Calculated properties

r2SCAN+rVV10 shifted to the HSE06 gap predicts that Na2CeYTe4 (space group P2/m) has a refractive index at 589 nm (perpendicular to the ab plane) of 2.53, a refractive index at 589 nm (along b) of 2.72 and a refractive index at 589 nm (along a) of 2.73. r2SCAN+rVV10 gives K3LaEr2S6 (space group C2/m) an electron mass (along b) of 0.56 m_e, an electron mass (at 8° from a) of 0.58 m_e and an electron mass (at 8° from the normal to the ab plane) of 0.71 m_e. r2SCAN predicts that cubic WNi<sub>4</sub>Pd (space group #216) has a volume of 11.8 Å³ per atom. r2SCAN gives La3CoIn (space group R-3c) a reflectance (450 nm) of 50 %, a reflectance (550 nm) of 53 %, a reflectance (633 nm) of 51 % and a reflectance (650 nm) of 52 %. r2SCAN+rVV10 gives monoclinic YbSbI<sub>6</sub> (space group #5) a mean Bader charge (Yb) of 1.75 e, a mean Bader charge (Sb) of 1.07 e and a mean Bader charge (I) of -0.47 e. HSE06 predicts that triclinic Ba<sub>2</sub>MgMo<sub>4</sub>O<sub>10</sub>(SeO<sub>3</sub>)<sub>4</sub> (space group #1) has a calculated band gap of 2.22 eV. r2SCAN gives Zr2TiC2 (space group C2/m) an interband ε2 (0.5 eV) of 34, an interband ε2 (0.75 eV) of 33, an interband ε2 (1 eV) of 29, an interband ε2 (1.25 eV) of 21, an interband ε2 (1.5 eV) of 17 and an interband ε2 (2 eV) of 11. r2SCAN predicts that Hf4MnRh3 (space group P4/mmm) has a states at Fermi level with spin-orbit coupling of 0.56 per eV per atom and a cohesive energy with spin-orbit coupling of 6.10 eV/atom.